Computed values

formula; symmetry; functional; specific heat c at T = 300 K [J/(g K)]
rock-salt CrN; Fm-3m; DFT (r2SCAN); 0.552